Computed values

| formula | case | functional | remark | φ(r = 1.5 Å) | φ(r = 1.6 Å) | φ(r = 1.8 Å) |
|---|---|---|---|---|---|---|
| an isolated pair of neutral V and Nb atoms | lowest electronic state found, the interaction energy over the bare nuclei's repulsion | scalar-relativistic r2SCAN | not checked against measurements; r2SCAN's free V atom has a configuration that isn't the lowest in CCSD(T) | 0.000312 | -3.08e-05 | -0.000296 |